TiMo2AlC2 (P63/mmc), vanadium replacing Mo, 25% V substitution by OFR2 → density of states within about 0.4 eV of the Fermi energy 0.450 states/eV per atom
TiNb2Mo4Al (C2/m) by MS-B86bl (remark: doubtful: the average over energy may be far from the value at the Fermi level itself, and can even change the other way) → density of states within about 0.4 eV of the Fermi energy 0.953 states/eV per atom
Pd6CuIn5 (C2/m), V_In[0] (site 1 of 3), 24-atom supercell by r2SCAN+SOC → density of states within about 0.4 eV of the Fermi energy 0.367 states/eV per atom
ScAg3Zn2 (P63/mmc), W_Sc, 1 out of 6 by MS-PBEl → density of states within about 0.4 eV of the Fermi energy 0.469 states/eV per atom
Ni3Fe (Cm), C_i[0], 32-atom supercell by r2SCAN meta-GGA → density of states within about 0.4 eV of the Fermi energy 0.848 states/eV per atom, spin polarisation of the electronic states near the Fermi level -62.88 %, total magnetic moment per cell 38.75 Bohr magnetons, largest local magnetic moment (spin contribution) 3.082 Bohr magnetons
ZrCuGeAs (P4/nmm) by SG4 → density of states within about 0.4 eV of the Fermi energy 0.194 states/eV per atom
Hf4SeS (P-6m2), P_S, 1 out of 4 by DFT (PBEsol) → density of states within about 0.4 eV of the Fermi energy 0.377 states/eV per atom
Ba2TiFeO6 (Fm-3m) by DFT (PBEsol) (remark: doubtful: the cell isn't fully relaxed) → density of states within about 0.4 eV of the Fermi energy 0.354 states/eV per atom, spin polarisation of the electronic states near the Fermi level -73.11 %, largest local magnetic moment (spin contribution) 1.642 Bohr magnetons
Zr5CoPb3 (P63/mcm), Au substituting for Co, 1 in 4 by r2SCAN meta-GGA → density of states within about 0.4 eV of the Fermi energy 0.741 states/eV per atom, spin polarisation of the electronic states near the Fermi level 2.86 %, total magnetic moment per cell 3.391 Bohr magnetons, largest local magnetic moment (spin contribution) 1.557 Bohr magnetons
Hf3GaC (Cmcm), neutral Hf interstitial, 30-atom cell by SCAN+rVV10 → density of states within about 0.4 eV of the Fermi energy 0.496 states/eV per atom
HfSb (P213) by HISS → density of states within about 0.4 eV of the Fermi energy 0.311 states/eV per atom
WS2 (R-3m) by SCAN+rVV10 → density of states within about 0.4 eV of the Fermi energy 0.391 states/eV per atom
YFeAl4 (Pmma), Ti_Y, 1 out of 4 by r2SCAN meta-GGA → density of states within about 0.4 eV of the Fermi energy 0.434 states/eV per atom
RuGa (P4/mmm), V_Ga[0], -1.5% biaxial strain in the (001) plane, 32-atom supercell by DFT (PBEsol) → density of states within about 0.4 eV of the Fermi energy 0.948 states/eV per atom
LaIrPdAs2 (P4/nmm), Pb substituting for As (5-fold site), 1 in 16 by optB88-vdW (remark: doubtful: the differences between the cells may be largely numerical noise or rounding) → density of states within about 0.4 eV of the Fermi energy 0.440 states/eV per atom
orthorhombic Co2Si by HSE06 hybrid DFT (remark: doubtful: it relaxed to a cell whose proportions differ from the given one's by over 8%) → density of states within about 0.4 eV of the Fermi energy 0.209 states/eV per atom, spin polarisation of the electronic states near the Fermi level -1.97 %, largest local magnetic moment (spin contribution) 1.643 Bohr magnetons